{"formula": "Nb12SeS3", "sg": "Fm-3", "xc": "SevenNet-l3i5 (machine-learned potential)", "formation energy [eV/atom]": -0.25}
{"formula": "Fe5NiIr5Ga", "sg": "P1", "xc": "HSE06", "remark": "not the ground state; doubtful: it includes the strain energy of another functional's geometry", "formation energy [eV/atom]": -0.20}
{"formula": "orthorhombic Ge4MoSi4Ti2W", "sg": "#21", "xc": "vdW-DF3-opt2", "formation energy [eV/atom]": -0.30}
{"formula": "orthorhombic BSb2Ti2Zr4", "sg": "#38", "xc": "PET-OMat-S (machine-learned potential)", "formation energy [eV/atom]": -0.59}